monoclinic GeSi2O6 in C2, #5 (+1% isotropic strain within the (001) plane) was studied in r²SCAN (remark: doubtful), where its directionally averaged hole effective mass (harmonic mean) equals 3.242 m₀.

orthorhombic SrZnF4 in Cmc21, #36 (same cell size and shape as BaZnF4) was studied in PBEsol (remark: doubtful), where its directionally averaged hole effective mass (harmonic mean) equals 2.614 m₀.

rhombohedral Hf3SSe5 in R3, #146 (+0.5% isotropic strain within the (0001) plane) was studied in SCAN, where its directionally averaged hole effective mass (harmonic mean) equals 0.600 m₀.

trigonal TiSiC2 in P3m1, #156 (+1% isotropic strain within the (0001) plane) was studied in PBEsol (remark: doubtful), where its directionally averaged hole effective mass (harmonic mean) equals 4.447 m₀.

trigonal ordered In0.25Ga0.75Se in P3m1, #156 (+2% isotropic strain within the (0001) plane) was studied in r2SCAN+rVV10, where its directionally averaged hole effective mass (harmonic mean) equals 0.223 m₀, its ΔE vs. the undeformed cell equals 6.942 meV/atom and its mean in-plane stress (negative in compression) equals 2.089 GPa.

Within PBEsol, rhombohedral aluminum carbide ((0001) plane strained biaxially by +4.5%, remaining dimensions unchanged) is found to have a directionally averaged hole effective mass (harmonic mean) of 0.623 m₀.

monoclinic Hg2ZnTe3 in C2, #5 (uniaxial [100] strain of +1%, laterally clamped) was studied in PBE (remark: doubtful), where its directionally averaged hole effective mass (harmonic mean) equals 0.514 m₀.

Within PBE, trigonal GeSi2 in P-3m1, #164 is found to have a directionally averaged hole effective mass (harmonic mean) of 0.164 m₀.

Within vdW-DF2, Bi4O4Cl3Br in Amm2 (remark: doubtful) is found to have a directionally averaged hole effective mass (harmonic mean) of 1.757 m₀.

rhombohedral ordered Ge1.5Si1.5N4 in R3, #146 was studied in optB88-vdW (remark: doubtful), where its directionally averaged hole effective mass (harmonic mean) equals 1.512 m₀.

Within PBEsol, hexagonal chromium disilicide is found to have a directionally averaged hole effective mass (harmonic mean) of 1.052 m₀. Experiment gives it a hole mass of 5 m_e (C40, density-of-states, approximate).

Within LDA, BaTiO2S in Pm (-2.4% uniaxial strain along [010], other dimensions held) is found to have a directionally averaged hole effective mass (harmonic mean) of 0.546 m₀, a ΔE vs. the undeformed cell of 5.705 meV/atom and a uniaxial normal stress (compression negative) of -4.221 GPa.